Compound & Space group & Functional & Remark & Energy of mixing from Ge3Si3N8 and Ge3Sn3N8 in the C2 structure [meV/atom] \\
\hline
triclinic Ge3 N8 Si2 Sn1 & #1 & PBE+D3(BJ) & doubtful: it includes the strain energy of another functional's geometry & 52.23 \\